- amorphous-phase Al<sub>2</sub>SiO<sub>5</sub>, reaction Si-O + NH3 → Si-NH2 + H-O of one molecule with one Si-O bond, at a representative 1.61 Å Si–O bond, attacked Si coordinated by 4 O, leaving O by 1 Si and 1 Al, Si–O–Al angle 150°: PBE0-D3(BJ) on r2SCAN+rVV10 geometries (remark: barely checked against measurements; a learned potential made the glass; other bonds change too; probably about 0.2 eV too low, to judge by coupled cluster on molecules; the search is unsure in glasses with a metal; the highest of 2 saddles; includes the molecule's move from another atom, where it may react more easily; the attacked bond doesn't fully break; a higher saddle may lie on the way) E<sub>act</sub> with respect to the molecule's most favorable state next to the bond 1.04 eV
- gaseous i-C3F7OCH3⁺, doublet, cation of: heptafluoroisopropyl methyl ether: ωB97X-D3(BJ) minimum C-H bond length 1.095 Å, maximum C–H bond length 1.105 Å, minimum C-O bond length 1.335 Å, maximum C–O bond length 1.445 Å, minimum C-F bond length 1.311 Å, maximum C–F bond length 1.325 Å
- monoclinic Hf<sub>0.5</sub>Zr<sub>0.5</sub>O<sub>2</sub>, space group P21/c, doped with barium (3.12% of cation sites) and containing 1.56% compensating oxygen vacancies, fully relaxed Zr<sub>16</sub>Hf<sub>15</sub>BaO<sub>63</sub> supercell, one special quasi-random structure: r²SCAN (remark: not checked against measurements) average ion-clamped dielectric constant ε<sub>∞</sub> 4.69
- the aqueous equilibrium [AlF(H2O)5]²⁺ ⇌ [AlF(OH)(H2O)4]⁺ + H⁺: ωB97M-V/SMD//B3LYP-D4 with 12 explicit outer waters (remark: this method missed its lab check; the method's mean absolute error on like measurements is 1.6 log units) negative base-10 logarithm of the acid dissociation constant at 25 °C 5.2, standard molar Gibbs energy of reaction at 25 °C 29.6 kJ/mol
- reactant complex of the gas-phase reaction Ru(C2H5)Cp(CO) + Si(OH)(NH2)3 → RuH(OSi(NH2)3)(C2H5)Cp(CO), singlet; second reactant: a molecular model of a silanol on nitride; surface modeled: silicon nitride: ωB97X-D3(BJ) entropy difference ΔS vs. free reactants (298 K, 1 bar) -192.5 J/(mol K), Ru–N bond length (additional bond between the reactants) 2.19 Å, MBO(Ru–N) for the additional bond between reactants 1 and 2 0.44, Hirshfeld charge of the first reactant fragment -0.17 e
- gaseous SiBrI3⁻, doublet, anion of: bromotriiodosilane: ωB97X-D3(BJ) zero-point energy 0.093 eV, smallest harmonic wavenumber 36 cm^-1, max. harmonic vib. freq. 396 cm^-1
- Si<sub>4</sub>O<sub>5</sub>N<sub>2</sub> on (001) silicon, Si atom (bonded to 2 O at 1.64 to 1.66 Å and 2 Si at 2.42 to 2.45 Å; 0.7 Å from the defect's centre; at the interface) at a Si vacancy (charge -2; 0.6 Å into the Si from the interface) in a stack: HSE06 ΔSCF (remark: atoms' shifts narrowly missed their lab check; one small model of the interface; atoms move off their sites; the frozen core made Si's shifts 12% too large in test molecules) Si 2p BE shift vs. the same atom without the defect 1.06 eV
- silicon dangling bond back-bonded to three silicon atoms near the interface of Si<sub>2</sub>N<sub>2</sub>O with Si(001), 1.0 Å into the Si from interface 2, total charge -1, reaction: Si-H + H in a bond of the channel → bare Si + H2: HISS (remark: one path at one site in one model; the bonds that change differ from those named; the products have a lower arrangement; the same calculation in HSE06 missed its lab check) backward barrier 0.93 eV, total-energy change from initial to final state 1.27 eV
- amorphous InGaZnO4 (cooled at 270 K/ps), Zn atom (bonded to 4 O; 2.87 Å from the defect) at interstitial H (charge +1; as a hydroxyl; nearest metals Zn at 2.5 Å, Ga at 2.6 Å, In at 2.6 Å, Zn at 2.9 Å and In at 3.1 Å): r²SCAN (remark: such values missed their lab check; a learned potential made the glass) ⁶⁷Zn quadrupolar coupling constant C_Q 31.8 MHz, EFG asymmetry parameter η 0.75
- Ga<sub>2</sub>O<sub>3</sub> with an amorphous structure, O atom (bonded to 3 Ga; 3.06 Å from the defect) at interstitial H (charge -1; as a hydroxyl; nearest metals Ga at 2.4 Å, Ga at 2.4 Å, Ga at 2.8 Å, Ga at 3.2 Å and Ga at 3.4 Å): LAK on r2SCAN geometries (remark: such values missed their lab check; a learned potential made the glass; metals trap two of the electrons, and in HSE06 such forms are almost never as stable as charge +1; includes a lasting rearrangement of the glass) ¹⁷O quadrupolar coupling constant C_Q 5.93 MHz
- Ge(SiH<sub>3</sub>)<sub>2</sub>(OH)-SiH<sub>3</sub> + H<sub>2</sub>O<sub>2</sub> reaction in water (Ge–Si bond oxidation, cluster model of SiGe), microsolvated by 3 additional H2O, c(etchant) = 1 mol/L, oxidation in multiple steps: r2SCAN-D4/SMD//B3LYP-D4 (remark: this method missed its lab check) reactant-complex free energy at 25 °C, referenced to the free reactants 13.3 kJ/mol, ΔG<sub>TS1</sub> vs. isolated reactants (Si–O bond making plus 2 H transfers, T = 25 °C) 62.4 kJ/mol, IM1 Gibbs energy minus the sum of the isolated reactant Gibbs energies (bond unbroken, T = 25 °C) 52.3 kJ/mol, Gibbs free energy of TS2 (Ge–Si bond cleavage) relative to the separated reactants at 25 °C 64.0 kJ/mol, Gibbs free energy of the second intermediate (bond cleaved, nothing in its place) relative to the separated reactants at 25 °C 49.9 kJ/mol, Gibbs energy of the third transition state relative to the separated reactants (Ge-O forms, O-O breaks and 2 H transfers, 25 °C) 67.0 kJ/mol
- Al in Fm-3m, cleavage through a sheet of Be on Al sites in the (111) plane, 3.63 Be per nm² or 1 per 4 primitive cells of the plane, neutral cell, cut between atomic planes 2.30 Å apart: r2SCAN+rVV10 on r2SCAN geometries (remark: not checked against measurements) change in rigid work of separation per Be atom relative to the pure crystal 0.26 eV, maximum traction under rigid separation (estimated at the r2SCAN peak-traction opening) 15.3 GPa, peak traction change Δσ<sub>max</sub>/σ<sub>max</sub>,0 relative to the pure crystal (estimated at the r²SCAN peak opening) 9.0 %
- one Pt atom replacing one Si atom 0.4 Å under the Si-terminated (10-12) face of NbSi<sub>2</sub>: RPBE on rescaled rev-vdW-DF2 geometries (remark: the same calculation in rev-vdW-DF2 missed its lab check on pure metals) substitution energy E<sub>sub</sub> (Pt on the Si site, elemental solid reference states) 0.29 eV, E<sub>seg</sub> (vs. equivalent site 4.1 Å deep, negative when this site is preferred) -0.77 eV
- non-crystalline In-Ga oxide of metal composition In:Ga = 1:1, O atom (bonded to 2 In and 1 Ga; 2.56 Å from the defect) at interstitial H (charge -1; as H on metal; nearest metals Ga at 1.6 Å, Ga at 2.0 Å, Ga at 2.8 Å, In at 3.2 Å and In at 3.2 Å): r²SCAN (remark: not checked against measurements; a learned potential made the glass; usually not the lowest form at this charge; without the cell's charged background, about 0.2 eV higher per unit of positive charge; with the core hole its sign may differ) ΔE<sub>B</sub>(O 1s, initial state) with respect to the pristine-film O average -0.25 eV, initial-state O 1s core-level binding energy shift relative to the same atom in the defect-free structure -0.10 eV
- HCOOH adsorbed on a bare TiSi<sub>2</sub> (C54) (001) slab, molecular adsorption, coverage 0.64 nm⁻²: optB88-vdW (remark: the thin slab distorts; the surface is metastable, as it has a lower form) closest bonding distance of adsorbate O to surface Ti 2.20 Å
- gas-phase reaction Hf(CH3O)3Cp + cyclo[NHSiH2NHSiH2] → Hf(cyclo[NSiH2NHSiH2])(CH3O)2Cp + CH3OH, second reactant: a molecular model of a silazane ring of two Si; surface modeled: silicon nitride: ωB97X-D3(BJ) (remark: a structure keeps a stray imaginary mode) separation between the H and N atoms of the second reactant's reacting bond 1.00 Å, BO_Mayer(H–N) of the reacting bond in reactant 2 0.96